Calculated properties

According to r2SCAN, La2MgZrO6 (C2/m) (remark: the crystal is unstable) has a reaction energy for O$_{2}$ evolution of 11.38 eV per molecule. According to vdW-DF3-opt2, BaPtO3 (P63/mmc) (remark: the crystal is unstable) has a reaction energy for O$_{2}$ evolution of 2.00 eV per molecule. According to r²SCAN+U, rubidium lithium chromium oxide (RbLiCrO$_{4}$) (P31c, #159) has a reaction energy for O$_{2}$ evolution of 2.39 eV per molecule and a first-step weight loss due to O$_{2}$ release of 3.8 %. According to r2SCAN, double perovskite ReMgSr$_{2}$O$_{6}$ has a reaction energy for O$_{2}$ evolution of 6.23 eV per molecule and a first-step weight loss due to O$_{2}$ release of 10.0 %. At the r²SCAN+U level, rubidium potassium chromium oxide (Rb$_{2}$KCrO$_{4}$) (C2/m, #12) shows a reaction energy for O$_{2}$ evolution of 6.28 eV per molecule and a first-step weight loss due to O$_{2}$ release of 2.0 %. At the r2SCAN level, sodium oxide (Na$_{2}$O$_{2}$) (P$\bar{6}$2m, #189) shows a reaction energy for O$_{2}$ evolution of 1.43 eV per molecule and a first-step weight loss due to O$_{2}$ release of 20.5 %. According to r2SCAN, cesium silver oxide (CsAgO$_{2}$) (Cmcm, #63) has a reaction energy for O$_{2}$ evolution of 0.84 eV per molecule and a first-step weight loss due to O$_{2}$ release of 5.9 %. According to r2SCAN, Sr$_{2}$NaIO$_{6}$ (P2$_{1}$/c, #14) has a reaction energy for O$_{2}$ evolution of 2.50 eV per molecule and a first-step weight loss due to O$_{2}$ release of 15.2 %. According to r²SCAN+U, lithium lanthanum nickel oxide (Li$_{2}$LaNiO$_{4}$) (I$\bar{4}$2m, #121) (remark: the crystal is unstable) has a reaction energy for O$_{2}$ evolution of -1.83 eV per molecule. According to r2SCAN, calcium platinum oxide (Ca$_{2}$Pt$_{3}$O$_{8}$) (R$\bar{3}$m, #166) has a reaction energy for O$_{2}$ evolution of 1.76 eV per molecule and a first-step weight loss due to O$_{2}$ release of 1.3 %. According to r2SCAN, thallium radium protactinium oxide (TlRa$_{2}$PaO$_{6}$) (P6$_{3}$mc, #186) (remark: the crystal is unstable) has a reaction energy for O$_{2}$ evolution of 0.69 eV per molecule. At the r²SCAN+U level, K2NiF4-type CoSr$_{2}$O$_{4}$ (remark: the crystal is unstable) shows a reaction energy for O$_{2}$ evolution of 1.23 eV per molecule.